Calculated properties

## Ag2 Ba1 Cl6 K2 (space group C2/m)
r2SCAN+rVV10 shifted to the HSE06 gap results
onset of direct absorption at 1 per μm: 4.79 eV
calculated onset above band gap: 0.35 eV
onset of direct absorption at 10 per μm: 5.61 eV
direct absorption at 589 nm: 0.00 per μm
efficiency of an ideal solar cell 0.5 μm thick by direct absorption: 0.0 %

## RbCrMoF6 (space group C2/c)
r2SCAN+U results
energy of formation: -2.81 eV/atom

## Ge1 S2 Sc3 (space group P-3m1)
r2SCAN meta-GGA results
bulk modulus: 90 GPa

## Cl5 Cs2 F1 Tc1 (space group I4mm)
r2SCAN+rVV10 shifted to the HSE06 gap results
refractive index at long wavelengths: 1.80
electronic permittivity: 3.24
refractive index at 589 nm: 1.84
birefringence at long wavelengths: 0.074
birefringence at 589 nm: 0.091
Abbe number: 23

## In1 Ir2 Mg2 Rh1 Y3 (space group Amm2)
r2SCAN meta-GGA results
absorption of a small sphere in water (400 to 700 nm): 16 μm²/μm³
absorption of a small sphere in water (700 to 1350 nm): 4.8 μm²/μm³

## Ba2 S6 Ti1 V1 (space group P-3m1)
r2SCAN meta-GGA results
gap slope with pressure: -17.1 meV/GPa
calculated gap slope with log volume: 0.86 eV
calculated least direct gap slope with log volume: 0.76 eV
log moment slope with log volume: 1.17
hydrostatic bulk modulus: 50.1 GPa

## Hf1 Mg4 Zn5 (space group P4/mmm)
r2SCAN meta-GGA results
mean Bader charge (Mg): 1.54 e
mean Bader charge (Hf): 1.00 e
mean Bader charge (Zn): -1.44 e

## Cs2 F2 I1 Tl1 (space group P4/mmm)
r2SCAN+rVV10 shifted to the HSE06 gap results
refractive index at long wavelengths: 1.83
electronic permittivity: 3.35
refractive index at 589 nm: 1.90
birefringence at long wavelengths: 0.122
birefringence at 589 nm: 0.184
Abbe number: 14